{"formula": "Sr₂Ga₃", "sg": "Cmcm, no. 63", "xc": "r²SCAN", "surface energy of the lowest termination of the easiest face [J/m²]": 0.40, "work function of the lowest termination of the easiest face [eV]": 2.53}
{"formula": "Sc₅Sb₄Te", "sg": "Immm, no. 71", "xc": "r²SCAN", "density [g/cm³]": 5.48, "energy above competing phases [meV/atom]": 6, "cohesive energy [eV/atom]": 4.44, "states at Fermi level [per eV per atom]": 0.26}